First-principles data

amorphous SiO2 with 4.1 OH per nm², reaction O-[C6H15Si]* + HfCl4 → O-HfCl3* + [C6H15Si]Cl at a full inhibitor layer of (tert-butyl)(dimethylamino)dimethylsilane (bound by SiMe2(tBu)(NMe2) + H* → SiC6H15* + C2H7N; 2.1 per nm²), 1.45 nm² cell by HSE06-D3(BJ)//r2SCAN+rVV10 (remark: not checked against measurements; one patch of a glass that a learned potential made; the slab has a lower form) -> ETS − E(separated reactants) 1.62 eV, energy barrier with respect to the adsorbed state 2.46 eV, energy change of reaction from isolated reactants to adsorbed products -0.27 eV, overall reaction energy, separated reactants to separated products -0.14 eV
bare Mo(110), reaction [C8H18O3P]* + Mo(CO)6 → [C8H18O3P]Mo(CO)5* + CO at a full inhibitor layer of octylphosphonic acid (bound by OctPO3H2 → PC8H18O3* + ½ H2; 5.9 per nm²), 1.54 nm² cell by r2SCAN+rVV10 (remark: not checked against measurements; from a constrained structure, not a true saddle) -> ETS − E(separated reactants) 11.48 eV, energy barrier with respect to the adsorbed state 11.86 eV